[r2SCAN+rVV10//rev-vdW-DF2] atomic N on C2H5-precovered Ru(0001) (4.9 C2H5/nm²), lateral cell area: 1.02 nm² (remark: the same calculation in rev-vdW-DF2 missed its lab check on clean surfaces; the layer has a lower arrangement that the search missed; the search may have missed a lower arrangement of the layer): formation energy (against NH3(g) and H2(g)) = -0.30 eV, change in adsorption energy from the clean surface (positive if weaker) = 0.08 eV
[HSE06] O vacancy near the SiO2 interface on the polar faces of 4H-SiC (model 3), distance 5.2 Å into a-SiO2 from interface 2 with C-face 4H-SiC (000-1), site with 2 nearest-neighbour Si, EF at 4H-SiC VBM, referenced to O2 molecules (remark: one site in one model; not converged with the cell's size; not checked against measurements): formation energy (charge +2) = 4.56 eV
[r2SCAN+rVV10//rev-vdW-DF2] atomic H adsorbed on Ir(111) precovered with 3.9 CO per nm², 1.03 nm² cell (remark: the same calculation in rev-vdW-DF2 missed its lab check on clean surfaces): formation energy (against H2(g)) = -0.50 eV, change in adsorption energy from the clean surface (positive if weaker) = 0.12 eV
[r2SCAN+rVV10//rev-vdW-DF2] cyclopentadienyl adsorbed on Rh(100) (remark: the same calculation in rev-vdW-DF2 missed its lab check): formation energy (against CH4(g) and H2(g)) = 3.55 eV
[r2SCAN+rVV10//rev-vdW-DF2] HCO on CH2CHCHCH2-precovered Mo(110) (1.8 CH2CHCHCH2/nm²), lateral cell area: 1.12 nm² (remark: the same calculation in rev-vdW-DF2 missed its lab check on clean surfaces; the layer has a lower arrangement that the search missed): formation energy (against CH4(g), H2O(g) and H2(g)) = 0.19 eV, change in adsorption energy from the clean surface (positive if weaker) = -0.05 eV
[r2SCAN+rVV10//rev-vdW-DF2] CH3NCH on aluminum-terminated D0₂₃-structured ZrAl3(110) (remark: the same calculation in rev-vdW-DF2 missed its lab check): formation energy (against CH4(g), NH3(g) and H2(g)) = 1.95 eV